Task: estimate the r²SCAN+rVV10 result for GaCoYTe$_5$ in P$\bar{1}$, No. 2.
Answer: E$_f$ -0.66 eV/atom

Q: What does r2SCAN give for strontium acetylide (SrC$_2$) in C2/m, No. 12?
A: The E$_f$ is -0.08 eV/atom.
When SrC2 (I4/mmm) is measured, the formation enthalpy is -18 kcal/mol (298 K).

Task: estimate the r²SCAN+rVV10 result for NiV$_3$Sb$_5$ in C2/m, No. 12.
Answer: E$_f$ -0.19 eV/atom

Q: What does r2SCAN give for Pd$_8$Si in Pmmn, No. 59?
A: The E$_f$ is -0.23 eV/atom.

Q: What does r²SCAN+U give for NiCdO$_2$ in Fd$\bar{3}$m, No. 227?
A: The E$_f$ is -1.21 eV/atom.

Task: estimate the r2SCAN result for VSrO$_3$F in Pm, No. 6.
Answer: E$_f$ -3.13 eV/atom

Q: What does r2SCAN give for K5TiVOF12 in Cm?
A: The E$_f$ is -3.23 eV/atom.

Q: What does r²SCAN+rVV10 give for RuCuO$_5$ in P2/m, No. 10?
A: The E$_f$ is -0.76 eV/atom.

Q: What does r2SCAN give for Au$_5$Ge$_3$F in P4/nmm, No. 129?
A: The E$_f$ is -0.19 eV/atom.

Q: What does r2SCAN give for Al$_3$Co$_4$Mn in Pmmm, No. 47?
A: The E$_f$ is -0.43 eV/atom.

Task: estimate the r2SCAN result for Nb$_4$Si in R$\bar{3}$, No. 148.
Answer: E$_f$ -0.35 eV/atom

Q: What does r2SCAN give for AlMn$_3$Ti$_2$ in P6$_3$/mmc, No. 194?
A: The E$_f$ is -0.21 eV/atom.

Task: estimate the r2SCAN result for Zn$_2$NaRbSe$_3$ in C2/m, No. 12 (no spin).
Answer: E$_f$ -1.04 eV/atom

Task: estimate the r2SCAN result for NiC in P4/mbm.
Answer: E$_f$ 0.54 eV/atom

Q: What does r²SCAN+rVV10 give for CuSn2Bi3 in Imm2?
A: The E$_f$ is 0.17 eV/atom.

Task: estimate the PBEsol result for FeMn in Pnma, No. 62.
Answer: E$_f$ -0.01 eV/atom

Q: What does r²SCAN+rVV10 give for germanium(IV) selenide (GeSe$_2$) in P$\bar{3}$m1, No. 164 (no spin)?
A: The E$_f$ is -0.17 eV/atom.
Measurements on GeSe2 (phase not stated) find a formation enthalpy of -93.2 kJ/mol (single crystal, 298.15 K, mean of two discrepant calorimetric methods, uncertainty 12 kJ/mol, fluorine combustion).

Task: estimate the r2SCAN result for V$_8$Fe$_{13}$O$_{32}$ in C2/m, No. 12.
Answer: E$_f$ -2.05 eV/atom

Task: estimate the r²SCAN+U result for Mg4VO5 in R-3m.
Answer: E$_f$ -2.87 eV/atom

Task: estimate the r2SCAN result for TiCrB4 in Pbam.
Answer: E$_f$ -0.60 eV/atom

Task: estimate the r2SCAN result for Mg$_3$Sr$_2$O$_5$ in C2/m, No. 12.
Answer: E$_f$ -2.90 eV/atom

Q: What does r2SCAN give for InSi$_3$N$_5$ in P2$_1$, No. 4?
A: The E$_f$ is -0.92 eV/atom.

Task: estimate the r2SCAN result for Nb$_5$O$_7$ in Pmm2, No. 25.
Answer: E$_f$ -2.43 eV/atom

Q: What does r²SCAN+U give for TiIn$_2$F$_6$ in C2/m, No. 12?
A: The E$_f$ is -2.86 eV/atom.

Task: estimate the r²SCAN+U result for In2CrO3 in C2/m.
Answer: E$_f$ -1.58 eV/atom

Q: What does LDA give for PtYGe in Pnma, No. 62?
A: The E$_f$ is -1.21 eV/atom.

Task: estimate the r²SCAN+rVV10 result for AlGaMnS$_4$ in P3m1, No. 156.
Answer: E$_f$ -1.05 eV/atom

Q: What does r2SCAN give for Ta$_4$B$_3$ in Cmcm, No. 63?
A: The E$_f$ is -0.77 eV/atom.

Task: estimate the r²SCAN+U result for NiBe$_4$O$_5$ in Cmc2$_1$, No. 36.
Answer: E$_f$ -2.66 eV/atom

Q: What does r²SCAN+rVV10 give for In$_2$F$_3$ in C2/m, No. 12?
A: The E$_f$ is -2.26 eV/atom.

Task: estimate the r2SCAN result for NdZr3Ta2 in Pm (no spin).
Answer: E$_f$ 0.07 eV/atom

Q: What does r2SCAN give for Bi$_3$RhCa$_3$ in Cmcm, No. 63?
A: The E$_f$ is -0.77 eV/atom.